Simulation summary

We ran HSE06-D3(BJ)//r2SCAN+rVV10 with a ωB97M-V cluster correction on the reaction Ge-H* + WF6 → Ge-F* + WHF5 (ligand's swap with surface hydrogen) on H-terminated Ge(100)-(2×1) with one H per dimer atom (1.28 nm² surface cell) (remark: not checked against measurements; a higher saddle may lie on the way) and found that its ΔE‡ (from the adsorbed state) is 1.04 eV, its apparent barrier referenced to separated reactants is 0.65 eV, its backward barrier from the adsorbed products is 0.43 eV and its energetic span of the reaction path, desorption included (largest rise from any state to a later one) is 1.55 eV.